Computed values

[DFT (PBEsol)] monoclinic Sr2BiTaO6 in C2/m, #12, at the lattice parameters of Ba2BiTaO6: directionally averaged hole effective mass (harmonic mean) = 0.522 m0
[MVS] CTe2 in Pnma: directionally averaged hole effective mass (harmonic mean) = 0.644 m0
[GLLB-SC] Na2ZnF4 in I4/mmm: directionally averaged hole effective mass (harmonic mean) = 0.955 m0
[DFT-LDA] orthorhombic Cu2ZnSiS2Se2 in Fmm2, #42, external pressure of 12 GPa: directionally averaged hole effective mass (harmonic mean) = 0.411 m0